Calculated properties

crystal, space group, system, theory, remark, result
amorphous indium gallium oxide with an atomic In:Ga ratio of 1:2, -, "O atom (bonded to 2 In and 1 Ga; to 3 In and 1 Ga without the defect; 2.10 Å from the defect) at interstitial H (charge -1; as a hydroxyl; nearest metals Ga at 2.4 Å, In at 2.5 Å, In at 2.8 Å, Ga at 2.9 Å and Ga at 3.0 Å)", r2SCAN, "not checked against measurements; a learned potential made the glass; it may ionize in a larger cell; metals trap two of the electrons, and in HSE06 such forms are almost never as stable as charge +1; without the cell's charged background, about 0.2 eV higher per unit of positive charge; with the core hole its sign may differ", initial-state O 1s binding-energy shift (relative to its element's mean in the defect-free film) -0.62 eV; initial-state O 1s binding-energy shift (relative to the same atom without the defect) -0.71 eV
clean (110) facet of W, -, "reaction [CH3S]* + HfCl4 → Cl* + [CH3S]HfCl3 at a full inhibitor layer of methanethiol (bound by MeSH → CH3S* + ½ H2; 8.1 per nm²), at a gas pressure of 10 Pa, in a 1.48 nm² simulation cell", transition-state theory on rev-vdW-DF2//r2SCAN+rVV10, "not checked against measurements; from a constrained structure, not a true saddle; the final products' energy is unknown; with estimated vibrations", "log10 of the net rate per site in s⁻¹, ignoring competing reactions (150 °C) -21.8; log10 of the net rate per site in s⁻¹, ignoring competing reactions (250 °C) -17.9; log10 of the net rate per site in s⁻¹, ignoring competing reactions (350 °C) -15.2"
diamond cubic elemental silicon, -, "In at a substitutional site neighboring Se at a substitutional site (InSi–SeSi), charge +1, atom: Si with 3 Si at 2.34 to 2.36 Å and 1 Se at 2.45 Å, 2.5 Å from the defect", r2SCAN ΔSCF, such values missed their lab check; one k-point can split like atoms by about 0.3 eV; the frozen core may make Si's shifts 10 to 20% too large, core-level Si 2p binding-energy shift (relative to the perfect crystal) 1.16 eV; initial-state part of the Si 2p shift (relative to the perfect crystal) 1.21 eV; final-state (screening) part of the Si 2p shift (relative to the perfect crystal) -0.05 eV
gas-phase reaction [In(NH2)]2 → 2 In(NH2), -, -, a collision-limit estimate on PBE0-D3(BJ), not checked against measurements, log10 of an upper bound on the high-pressure rate constant in s⁻¹ (200 °C) 4.9; log10 of an upper bound on the high-pressure rate constant in s⁻¹ (300 °C) 7.2; log10 of an upper bound on the high-pressure rate constant in s⁻¹ (400 °C) 8.7
aqueous-phase attack of the OH⁻ ion that cleaves the Si–N bond of Si(NH2)3-NHSi(OH)3 (a cluster representing silicon nitride), -, "explicit solvation by 3 further H2O, 1 mol dm⁻³ etchant, by an associative mechanism", r2SCAN-D4/SMD//B3LYP-D4, this method missed its lab check; ωB97M-V's Si-N barriers are far below those from measured etch rates, "Gibbs energy barrier at 25 °C (largest rise from the reactants or any minimum reached first) 49.2 kJ/mol; log10 of the Eyring rate per bond in s⁻¹ (25 °C, 1 mol/L of etchant) 4.2"
amorphous In-Ga-Zn oxide (In:Ga:Zn = 1:1:4), -, "Zn atom (bonded to 5 O; 3.15 Å from the defect) at an O vacancy holding one H (charge -1; as H on metal; the missing O was bonded to 1 In, 1 Ga and 1 Zn; nearest metals Ga at 2.0 Å, In at 2.1 Å, Zn at 2.4 Å, In at 3.2 Å and Zn at 3.5 Å)", r2SCAN, "not checked against measurements; a learned potential made the glass; it may ionize in a larger cell; metals trap two of the electrons, and in HSE06 such forms are almost never as stable as charge +1; without the cell's charged background, about 0.2 eV higher per unit of positive charge; with the core hole its sign may differ", initial-state Zn 1s binding-energy shift (relative to its element's mean in the defect-free film) -0.14 eV; initial-state Zn 1s binding-energy shift (relative to the same atom without the defect) -0.05 eV
"hydrogen-passivated (2×1) reconstruction of the germanium (001) surface, outside the reaction site", -, "reaction SiH2Cl* → SiH* + HCl(g) (elimination from an adsorbed fragment; the group's Cl leaves with one of its own H atoms) at the two atoms of one dimer (Ge-SiH2Cl and Ge-H), 2.56 nm² surface cell", ωB97M-V//r2SCAN+rVV10, not checked against measurements, activation barrier (from the start of the path) 3.24 eV; reverse barrier (from the adsorbed products) 0.63 eV
amorphous InGaZnO4 quenched at 270 K/ps, -, "O atom (neighbours Zn at 1.88 Å (which has 4 O), In at 2.15 Å (5 O), In at 2.21 Å (6 O), In at 2.49 Å (6 O)), quenched, defect-free, sample ID 4", LAK ΔSCF on r2SCAN geometries, not checked against measurements; a learned potential made the glass, core-level O 1s binding-energy shift (relative to its element's mean in the defect-free film) -0.39 eV
H2_ad → 2 H_ad on Mo(110) with a preadsorbed O layer of 8.0 atoms nm⁻², -, surface cell area 1.12 nm², optB88-vdW//rev-vdW-DF2, the same calculation in rev-vdW-DF2 missed its lab check on clean surfaces' barriers; getting through the layer probably has a higher barrier; it binds differently on the clean surface, "energy of the transition state less that on the clean surface, both relative to the gas 0.23 eV"
perovskite SrTiO3 with 3 Ba for Sr in 4 formula units, -, "lowest arrangement found, (001) film clamped to the lattice of LaNiO3, space group P4mm, pseudocubic axes a ≤ b", r2SCAN+rVV10, "not checked against measurements; for one orientation of the dopants; the cell is polar, so this may be a frozen ferroelectric's response; omits the quantum motion that keeps real SrTiO3 non-polar; includes local shifts around the defects", ionic polarization from formal charges 43.5 μC/cm²
Y4C5, Pbam, "r2SCAN structure, axes c < a < b", r2SCAN + Boltzmann transport with a constant mean free path, not checked against measurements, "transverse orbital magnetoresistance Δρ/ρ (averaged over three axes, with field times mean free path at 100 T nm) 1.1 %; transverse orbital magnetoresistance Δρ/ρ (averaged over three axes, with field times mean free path at 1000 T nm) 28 %; longitudinal orbital magnetoresistance Δρ/ρ (averaged over three axes, with field times mean free path at 100 T nm) 0.58 %; longitudinal orbital magnetoresistance Δρ/ρ (averaged over three axes, with field times mean free path at 1000 T nm) 14 %"
GaMe3 adsorbed on amorphous SiO2 with 4.1 F per nm², -, "intact molecule, surface coverage 0.69 nm^-2", r2SCAN+rVV10, "one small patch, and a learned potential made the glass; the surface is metastable, as it has a lower form", deformation energy of the surface 0.02 eV; deformation energy of the adsorbate 0.03 eV; interaction energy of the deformed adsorbate and surface -0.61 eV; nonlocal dispersion term of the adsorption energy -0.40 eV
PF3(a) → PF2(a) + F(a) on the Co(0001) facet, -, -, optB88-vdW//rev-vdW-DF2, not checked against measurements, reaction energy (each species adsorbed separately) 0.06 eV
gold (Au), "Fm-3m, no. 225", Sc at a substitutional site (ScAu), RPBE, the same calculation in PBEsol missed its lab check, relaxation volume 1.8 Å³; slope of the formation energy with tensile biaxial strain in the (111) plane -8 meV/%; slope of the formation energy with tensile strain under uniaxial stress along [100] -1 meV/%
amorphous indium gallium oxide with an atomic In:Ga ratio of 2:1, -, "Ga atom (neighbours O at 1.90, 1.91, 1.97 and 2.02 Å; H at 1.72 Å; nearest metal Ga at 3.11 Å; 1.72 Å from the defect) at an O vacancy holding one H (charge +1; as H on metal; the missing O was bonded to 1 In and 2 Ga; nearest metals Ga at 2.1 Å, Ga at 2.5 Å, In at 3.1 Å, Ga at 3.2 Å and Ga at 3.6 Å)", LAK ΔSCF on r2SCAN geometries, "not checked against measurements; a learned potential made the glass; without the cell's charged background, about 0.2 eV higher per unit of positive charge", core-level Ga 2p binding-energy shift (relative to its element's mean in the defect-free film) 0.04 eV
a-SiO2 on a-InGaZnO4, -, "O atom (bonded to 1 H at 1.00 Å, 1 Si at 1.68 Å and 1 Ga at 2.15 Å; bonded to the added H; 0.6 Å into the amorphous InGaZnO4 from the interface) at interstitial H (charge +1; at the interface) in a stack", HSE06 ΔSCF, atoms' shifts narrowly missed their lab check; one small model of the interface; includes a wider rearrangement of the stack, core-level O 1s binding-energy shift (relative to the same atom without the defect) 1.39 eV